Simulation summary

ordered K1.5Rb0.5GeAs2 [Cm]; rSCAN (remark: doubtful: it includes the strain energy of another functional's geometry); energy of mixing from Rb2GeAs2 and K2GeAs2 in the Ibam structure: 2.689 meV/atom